Computed values

Au$_{3}$CaGa in Pa$\bar{3}$, #205, single manganese impurity atom by r2SCAN (remark: it replaces Ca; with a chemical potential of -2.49 eV for the replaced atom) → solution enthalpy referenced to the pure solute element -0.34 eV
C$_{9}$H$_{6}$CoN$_{8}$O$_{2}$ in C2, #5 by r2SCAN+rVV10 → exfoliation energy 30.5 meV Å⁻², energy cost per atom of exfoliating a layer 41 meV per atom, ionization potential (IP) of the isolated layer 5.08 eV, electron affinity of an isolated layer 3.52 eV, layer thickness z$_{max}$ − z$_{min}$ from atomic coordinates 10.40 Å
CZTS in I$\bar{4}$2m, #121, Cu monovacancy (VCu) by DD-RSH-CAM → acceptor ionization energy (0/-) 0.61 eV, E$_{CBM}$ - E(0/-) 0.95 eV
N$_{2}$OZr$_{8}$ in C2/m, #12, (1 1 0) facet, Zr termination above Zr and Zr by r2SCAN → WF 3.21 eV